amorphous HfO$_{2}$ film surface with an areal OH density of 6.7/nm², reaction OH* + toluidine → C7H8N* + H2O (toluidine = p-toluidine), surface cell area 1.19 nm², p = 10 Pa
functional: transition-state theory on r²SCAN+rVV10
remark: this method missed its lab check on sticking probabilities; one patch of a glass that a learned potential made; with estimated vibrations
Arrhenius activation energy of the reaction from the adsorbed state (250 °C): 0.99 eV
log10 of the prefactor of the reaction from the adsorbed state in s⁻¹ (250 °C): 12.8
log10 of the rate constant of the reaction from the adsorbed state in s⁻¹ (250 °C): 3.3
log10 of the reaction probability per collision (250 °C): -7.3

amorphous indium-gallium oxide (3:1 In:Ga), H atom (neighbours In at 1.77 Å (which has 4 O), In at 2.05 Å (5 O); nearest O at 2.62 and 2.76 Å) at interstitial H (charge -1; as H on metal; nearest metals In at 1.8 Å, In at 2.0 Å, Ga at 3.3 Å, Ga at 3.4 Å and Ga at 3.5 Å)
functional: HSE06 on r²SCAN geometries
remark: such values missed their lab check, which had only other elements; a learned potential made the glass; usually not the lowest form at this charge; includes a lasting rearrangement of the glass
quadrupole coupling C_Q of ²H: 0.056 MHz
field-gradient asymmetry η: 0.45

4H-carborundum, defect pair of a C vacancy defect and a B dopant on a Si site (Vac$_{C}$–B$_{Si}$), ground-state configuration in each charge state
functional: HSE06 hybrid DFT
remark: not checked against measurements
transition level above the valence band top at a hydrostatic volume change of -1.5% (0/-1): 2.657 eV
transition level above the valence band top at a hydrostatic volume change of +1.5% (0/-1): 2.662 eV
transition level above the valence band top at -2% biaxial strain in the (001) plane (0/-1): 2.437 eV
transition level above the valence band top at +2% biaxial strain in the (001) plane (0/-1): 2.629 eV
transition level above the valence band top at -1% strain under uniaxial stress along [100] in the most favourable orientation (0/-1): 2.557 eV
transition level above the valence band top at +1% strain under uniaxial stress along [100] in the most favourable orientation (0/-1): 2.611 eV

surface reaction MoOCl$_{4}$_ads → MoOCl$_{3}$_ads + Cl_ads on Mo(110) with 10.7 × 10¹⁴ cm⁻² of preadsorbed Si, supercell area of 1.12 nm²
functional: harmonic transition-state theory on rev-vdW-DF2
remark: this method missed its lab check on clean surfaces' barriers; the surface itself rearranges; an adsorbed state may be short-lived; it may split as it lands; a ligand has nearly left the adsorbed molecule; may be too fast, as any rise to the separated fragments isn't counted
log10 of the forward rate constant in s⁻¹ (200 °C): 9.3
log10 of the forward rate constant in s⁻¹ (300 °C): 9.8
log10 of the forward rate constant in s⁻¹ (400 °C): 10.1